Computed values

According to ωB97M-V//r2SCAN+rVV10, the reaction O-SiMe3* + Ti(OiPr)4 → O-Ti(OiPr)3* + SiMe3(OiPr) (inhibitor's displacement; following O-H* + SiMe3(NMe2) → O-SiMe3* + HNMe2; the grafted Si is bonded to one O of the surface) on OH-terminated α-cristobalite SiO$_{2}$(101), 4.9 single SiOH/nm² (1.63 nm² surface cell) (remark: not checked against measurements; a higher saddle may lie on the way; a lower path may exist) has an activation barrier from the adsorbed state of 2.03 eV, an apparent activation energy (TS relative to the separated reactants) of 0.55 eV, a reverse activation energy from the adsorbed products of 1.50 eV and an E$_{a}$,overall incl. desorption (largest energy increase from any state to a later one) of 2.03 eV.